Formula	Symmetry	System	Functional	Remark	Result
PtAgF6	P-31c, trigonal	-	DFT-LDA	-	density of states within about 0.4 eV of the Fermi level 0.776 states/eV per atom
NpPd2Si2	I4/mmm, tetragonal	-	r2SCAN-L	not the ground state; doubtful: it includes the strain energy of another functional's geometry	formation energy -0.68 eV per atom
CdZnGe2O6	C2/c	-	GGA-PBEsol	-	volume 13.1 Å³ per atom
ZrInTe	P4/nmm, tetragonal	Se incorporated on the Te sublattice, 1/8 substitution	PET-OMAD-S (machine-learned potential)	-	substitution energy -0.37 eV
Sn6Se3S2	C2/m, monoclinic	-	r2SCAN-L	doubtful: it includes the strain energy of another functional's geometry	formation energy -0.30 eV per atom
Co2Ga2Sn	P-3m1, trigonal	-	mBEEF	doubtful: it includes the strain energy of another functional's geometry	formation energy -0.16 eV per atom
Ti6Al2C	-	(111) film, about 14 Å thick (on the ordered crystal's own axes)	GGA-PBEsol	-	work function 4.35 eV
V3TeSe5	Cm	-	r2SCAN+D3(BJ)	-	volume 20.3 Å³ per atom
Ca3Ag2Zn	P4/mmm, tetragonal	Zr incorporated on the Ca sublattice (next to 4 Ag and 4 Zn), 1/12 substitution	r²SCAN	-	lattice constant a 3.642 Å; lattice constant c 10.98 Å; mean distance from the doped site to its 8 nearest neighbours 2.895 Å; change in volume per atom -2.321 %
(100) CaPtH4 surface	Immm, orthorhombic	9.6 Å slab	r²SCAN	-	calculated band gap 1.81 eV
(010) LaRh2Zn5 surface	Immm, orthorhombic	7.5 Å slab	HSEsol	-	work function 3.93 eV
TiSnTaSe6	P3m1, trigonal	-	rVV10	-	density of states within about 0.4 eV of the Fermi level 0.395 states/eV per atom